Calculations on ZrGa(110) surface (I4<sub>1</sub>/amd, tetragonal) with r²SCAN yield a work function φ of 4.36 eV.